Simulation summary

La₂Pt₄InCd₃ intermetallic (space group P4̄m2) by AM05 => calculated energy band gap 0.00 eV
ordered Hf₀.₅Zr₀.₂₅Ti₀.₂₅O₂ (space group C2/m), +1.5% (001) biaxial strain by HSE06 => calculated energy band gap 4.10 eV
CuCd₂GaTe₄ (copper cadmium gallium telluride) (space group Pmn2₁) by evGW@r2SCAN => calculated energy band gap 1.32 eV
Pd2InSn (space group Pmmm) by r2SCAN-L => calculated energy band gap 0.00 eV
BaPbHgO2I2 (space group Cm) by PBEsol => calculated energy band gap 2.39 eV
ordered Ta₂.₇₅Nb₀.₂₅Cr (space group Pm3̄m), -1% strain applied along the [111] axis by MS-B86bl => calculated energy band gap 0.00 eV
TaPt3Se8 (space group C2/m), +1.6% uniaxial strain along [001] by HSE03 => calculated energy band gap 0.00 eV
V₃Mo₄ intermetallic (space group I4/mmm) by r2SCAN => calculated energy band gap 0.00 eV
Sr2TiPtO6 (space group Fm-3m) by HSE06 => calculated energy band gap 2.66 eV
FeNiPt₂ intermetallic (space group P1̄) by HSE06 => calculated energy band gap 0.00 eV
Pd₆CoAl₂ intermetallic (space group Fmmm) by HSE06 (remark: not the ground state) => calculated energy band gap 0.00 eV
Ta₄RuFe₃ intermetallic (space group P4/mmm) by AM05 => calculated energy band gap 0.00 eV